When the (100) surface of CdZn4Se5 (I-4m2) (6.0 Å film) is calculated with LDA, the electron affinity is 4.09 eV.